Simulation summary

ScIrNiIn (F-43m) was studied in r²SCAN, where its DOS near EF (about ±0.2 eV) equals 0.588 states/eV per atom, its mean Fermi velocity ⟨vF⟩ equals 4.818 10⁵ m/s, its Drude plasma energy ħω_p averaged over directions equals 5.270 eV and its directionally averaged resistivity–mean free path product equals 10.06 10⁻¹⁶ Ω m².